DFT results

With r2SCAN+rVV10, we obtain for a free-standing (-101) film of 6 cation layers cut from monoclinic (P21/c) ZrO2 (bare) (remark: not checked against measurements) a surface excess stress parallel to the cell edge of length 5.23 Å (positive values indicate tension) of -3.59 N/m, a surface stress component perpendicular to the 5.23 Å axis (positive in tension) of 1.12 N/m and a shear surface stress along the 5.23 Å cell edge (absolute value) of 0.02 N/m.